Simulation summary

PET-MAD-S 1.6 (machine-learned potential) gives N2WZr (P-6, no. 174) an elastic constant C44 of 170.4 GPa, a Poisson's ratio (Hill average) of 0.273, a longitudinal speed of sound in a polycrystal of 6.729 km/s, a transverse speed of sound in a polycrystal of 3.760 km/s and an elastic Debye temperature of 547.8 K.
PET-MAD-S 1.6 (machine-learned potential) predicts that Ta4Cu3 (P6/mmm) has an elastic constant C44 of 93.24 GPa, a Poisson's ratio (Hill average) of 0.250, a longitudinal speed of sound in a polycrystal of 4.702 km/s, a transverse speed of sound in a polycrystal of 2.715 km/s and an elastic Debye temperature of 362.5 K.
PET-OMAD-S (machine-learned potential) predicts that AuZr7 (P4/mmm, no. 123) (remark: doubtful: it relaxed to a cell whose proportions differ from the given one's by over 8%) has an elastic constant C44 of 39.89 GPa, a Poisson's ratio (Hill average) of 0.383, a longitudinal speed of sound in a polycrystal of 3.930 km/s, a transverse speed of sound in a polycrystal of 1.709 km/s and an elastic Debye temperature of 208.0 K.
PET-OMat-S (machine-learned potential) gives Ir2CuAl (Fm-3m) an elastic constant C44 of 133.0 GPa, a Poisson's ratio (Hill average) of 0.321, a longitudinal speed of sound in a polycrystal of 4.874 km/s, a transverse speed of sound in a polycrystal of 2.505 km/s and an elastic Debye temperature of 350.8 K.
MACE-MPA-0 (machine-learned potential) predicts that MgLu2HfO6 (R-3) has an elastic constant C44 of 44.86 GPa, a Poisson's ratio (Hill average) of 0.241, a longitudinal speed of sound in a polycrystal of 4.952 km/s, a transverse speed of sound in a polycrystal of 2.893 km/s and an elastic Debye temperature of 408.3 K.
HSE06 hybrid DFT predicts that AuGaLaSr (F-43m, no. 216) has an elastic constant C44 of 28.03 GPa, a Poisson's ratio (Hill average) of 0.306, a longitudinal speed of sound in a polycrystal of 3.244 km/s, a transverse speed of sound in a polycrystal of 1.715 km/s and an elastic Debye temperature of 188.2 K.
PET-OMat-S (machine-learned potential) gives Au4Cu (I4/mmm) an elastic constant C44 of 24.11 GPa, a Poisson's ratio (Hill average) of 0.449, a longitudinal speed of sound in a polycrystal of 2.999 km/s, a transverse speed of sound in a polycrystal of 0.911 km/s and an elastic Debye temperature of 120.8 K.
PET-OMAD-S (machine-learned potential) predicts that SrAl2S4 (I422) has an elastic constant C44 of 22.80 GPa, a Poisson's ratio (Hill average) of 0.253, a longitudinal speed of sound in a polycrystal of 5.003 km/s, a transverse speed of sound in a polycrystal of 2.879 km/s and an elastic Debye temperature of 335.7 K.
PET-OMAD-S (machine-learned potential) predicts that NiTiZr2 (P4/mmm, no. 123) has an elastic constant C44 of 51.24 GPa, a Poisson's ratio (Hill average) of 0.360, a longitudinal speed of sound in a polycrystal of 4.745 km/s, a transverse speed of sound in a polycrystal of 2.222 km/s and an elastic Debye temperature of 286.2 K.
PET-OMAD-S (machine-learned potential) gives ordered In0.5Al0.5As0.25Sb0.75 (P-4m2, no. 115) an elastic constant C44 of 32.91 GPa, a Poisson's ratio (Hill average) of 0.282, a Vickers hardness (empirical estimate) of 3.828 GPa, a longitudinal speed of sound in a polycrystal of 4.094 km/s, a transverse speed of sound in a polycrystal of 2.257 km/s and an elastic Debye temperature of 240.5 K.
HSEsol gives CuInSn (F-43m, no. 216) an elastic constant C44 of 25.74 GPa, a Poisson's ratio (Hill average) of 0.334, a longitudinal speed of sound in a polycrystal of 3.728 km/s, a transverse speed of sound in a polycrystal of 1.864 km/s and an elastic Debye temperature of 225.8 K.
PET-OMat-S (machine-learned potential) predicts that ordered BeGe0.5Si0.5P2 (I-4, no. 82) has an elastic constant C44 of 79.88 GPa, a Poisson's ratio (Hill average) of 0.199, a longitudinal speed of sound in a polycrystal of 7.720 km/s, a transverse speed of sound in a polycrystal of 4.734 km/s and an elastic Debye temperature of 601.7 K.
GGA-PBEsol predicts that chalcopyrite AlCuTe2 has an elastic constant C44 of 34.14 GPa, a highest zone-centre vibration of the computed cell of 315.5 cm⁻¹, a Poisson's ratio (Hill average) of 0.308, a longitudinal speed of sound in a polycrystal of 4.144 km/s, a transverse speed of sound in a polycrystal of 2.180 km/s and an elastic Debye temperature of 242.3 K. As measured, it has a Debye temperature of 303 K (chalcopyrite).
PET-OMat-S (machine-learned potential) gives AgCl4Cu2 (I-4, no. 82) an elastic constant C44 of 8.95 GPa, a Poisson's ratio (Hill average) of 0.319, a longitudinal speed of sound in a polycrystal of 2.359 km/s, a transverse speed of sound in a polycrystal of 1.216 km/s and an elastic Debye temperature of 139.1 K.
EAM (force field) gives CoPt5 (P-62m, no. 189) an elastic constant C44 of 49.17 GPa, a Poisson's ratio (Hill average) of 0.384, a longitudinal speed of sound in a polycrystal of 4.197 km/s, a transverse speed of sound in a polycrystal of 1.820 km/s and an elastic Debye temperature of 251.4 K.
GGA-PBEsol gives ordered CdS0.25Se0.5Te0.25 (R3m, no. 160) an elastic constant C44 of 12.93 GPa, a Poisson's ratio (Hill average) of 0.364, a longitudinal speed of sound in a polycrystal of 3.552 km/s, a transverse speed of sound in a polycrystal of 1.643 km/s and an elastic Debye temperature of 180.0 K.
PET-MAD-S 1.6 (machine-learned potential) gives La2ScZn3 (P4/mmm, no. 123) an elastic constant C44 of 30.85 GPa, a Poisson's ratio (Hill average) of 0.314, a longitudinal speed of sound in a polycrystal of 3.661 km/s, a transverse speed of sound in a polycrystal of 1.907 km/s and an elastic Debye temperature of 222.4 K.
MACE-MPA-0+D3(BJ) (machine-learned potential) gives LiNSeTh (R-3m, no. 166) an elastic constant C44 of 46.02 GPa, a Poisson's ratio (Hill average) of 0.281, a longitudinal speed of sound in a polycrystal of 4.562 km/s, a transverse speed of sound in a polycrystal of 2.520 km/s and an elastic Debye temperature of 314.6 K.
SevenNet-l3i5 (machine-learned potential) predicts that As2CuHf (R-3m, no. 166) (remark: doubtful: it relaxed to a cell whose proportions differ from the given one's by over 8%) has an elastic constant C44 of 41.62 GPa, a Poisson's ratio (Hill average) of 0.382, a longitudinal speed of sound in a polycrystal of 3.948 km/s, a transverse speed of sound in a polycrystal of 1.724 km/s and an elastic Debye temperature of 220.1 K.
MACE-MPA-0 (machine-learned potential) predicts that Al4CuGa2Y (P4/mmm, no. 123) has an elastic constant C44 of 51.53 GPa, a Poisson's ratio (Hill average) of 0.279, a longitudinal speed of sound in a polycrystal of 5.744 km/s, a transverse speed of sound in a polycrystal of 3.181 km/s and an elastic Debye temperature of 403.9 K.
GGA-PBEsol gives Pb2Pt (Fm-3m, no. 225) an elastic constant C44 of 10.40 GPa, a Poisson's ratio (Hill average) of 0.410, a longitudinal speed of sound in a polycrystal of 2.794 km/s, a transverse speed of sound in a polycrystal of 1.091 km/s and an elastic Debye temperature of 125.6 K.
PET-OMat-S (machine-learned potential) predicts that Nb8Au (I4/mmm) has an elastic constant C44 of 37.89 GPa, a Poisson's ratio (Hill average) of 0.386, a longitudinal speed of sound in a polycrystal of 4.948 km/s, a transverse speed of sound in a polycrystal of 2.132 km/s and an elastic Debye temperature of 272.5 K.
PET-MAD-S 1.6 (machine-learned potential) predicts that ordered Hg0.2Cd0.8S0.2Te0.8 (R3m, no. 160) has an elastic constant C44 of 10.49 GPa, a Poisson's ratio (Hill average) of 0.360, a longitudinal speed of sound in a polycrystal of 3.105 km/s, a transverse speed of sound in a polycrystal of 1.454 km/s and an elastic Debye temperature of 151.6 K.
SevenNet-0+D3(BJ) (machine-learned potential) gives Be3HgS3Se (P3m1, no. 156) an elastic constant C44 of 22.44 GPa, a Poisson's ratio (Hill average) of 0.310, a longitudinal speed of sound in a polycrystal of 4.674 km/s, a transverse speed of sound in a polycrystal of 2.451 km/s and an elastic Debye temperature of 316.5 K.